TlAgPuTe3 in Cmcm, #63 by r²SCAN+rVV10 -> magnitude of the Pu spin magnetic moment with spin-orbit coupling 4.39 Bohr magnetons
Cs2KYCl6 in P21/c, #14 by r²SCAN+rVV10 -> splitting of the top two valence bands 0.00 eV
MgZnSn in P63mc, #186 by r2SCAN -> bare intraband plasma frequency ħω_p 4.23 eV, minimum unscreened ħω_p over polarizations 4.17 eV, lowest bulk plasmon energy 12.90 eV, solar absorptivity of the opaque material 39 %, visible transmittance T_vis at a film thickness of 10 nm 6 %, width of the energy range where the principal components of Re ε differ in sign 0.00 eV
YMg2ZrAu4 in P4/mmm, #123 by r2SCAN -> Y 4d partial density of states at the Fermi level per eV per Y atom 0.93, Zr 4d partial density of states at the Fermi level per eV per Zr atom 1.40, Au 5d partial density of states at the Fermi level per eV per Au atom 0.10